| Formula | Symmetry | Case | measured | Functional | Remark | Result |
|---|---|---|---|---|---|---|
| orthorhombic perovskite CaZrO$_3$ | - | $\mathrm{Cd_{Zr}}$ defect, substituted fraction x = 1/8 | - | HSE | - | lattice parameter along the a axis 5.766 angstrom; unit-cell parameter b 8.018 angstrom; c lattice constant 5.578 angstrom; ⟨d⟩ from the doped site to its 6 NNs 2.160 angstrom; per-atom volume change ΔV/V$_0$ 0.385 % |
| HfZr$_3$NbN$_5$ | I4mm | $\mathrm{Nb_{Hf}}^{×}$ defect, vs. pure elements, 50 atoms/cell | - | HSE | doubtful: it includes the strain energy of another functional's geometry | formation enthalpy 1.24 eV |
| InGa$_2$AlSe$_6$ | C2/c | (001) facet, 13.0 Å thick layer | - | HSE | - | theoretical minimum vertical band gap 1.808 eV |
| NaRhS$_2$ | P$\bar{3}$m1 | (11$\bar{2}$0) facet, 5.4 Å thick layer | - | DFT-LDA | - | theoretical VBM–CBM gap 0.00 eV |
| Mo$_3$WPt$_4$ | Fmm2 | - | - | r²SCAN | - | average DOS within approximately ±0.4 eV of the Fermi level 0.606 states/eV per atom; E$_{mix}$ (ref. MoPt and WPt, both Pmma) -2.237 meV atom⁻¹ |
| CoRuP2 | P21/m | (001) surface, 11.5 Å film | - | r²SCAN | doubtful | average DOS within approximately ±0.2 eV of the Fermi level 0.441 states/eV per atom |
| SrPtZn | P$\bar{6}$m2 | - | - | optB88-vdW | - | theoretical VBM–CBM gap 0.00 eV |
| Rb$_3$O$_4$F | I4/mmm | (100) facet, 10.1 Å thick layer | - | DFT-LDA | - | average DOS within approximately ±0.2 eV of the Fermi level 1.536 states/eV per atom |
| Ti3Mo4RuN8 | Cm | - | - | SCAN+rVV10 | - | average DOS within approximately ±0.4 eV of the Fermi level 0.335 states/eV per atom |
| CaCuO$_2$ | Cmmm | - | - | r2SCAN+rVV10 | - | average volume per atom 11.9 A^3/atom |
| Cs$_2$Rb$_2$ZnBi$_2$ | R$\bar{3}$m | - | - | r2SCAN+SOC | - | average volume per atom 53.2 A^3/atom |
| barite-type KBF$_4$ | - | - | formation enthalpy -451.6 kcal/mol (298 K, solution calorimetry) | r2SCAN+rVV10 | - | heat of formation -3.29 eV per atom |